First-principles data

When a Zn atom (bonded to 4 O; 2.85 Å from the defect) at interstitial H (charge +1; as a hydroxyl; nearest metals Ga at 2.4 Å, Ga at 2.5 Å, Zn at 2.9 Å, Zn at 3.1 Å and Ga at 3.2 Å) in InGaZnO4 (amorphous, low density, 5.24 g/cm³) is calculated with r2SCAN (remark: such values missed their lab check; a learned potential made the glass), the ⁶⁷Zn quadrupolar coupling constant C_Q is 21.2 MHz and the quadrupolar asymmetry is 0.14.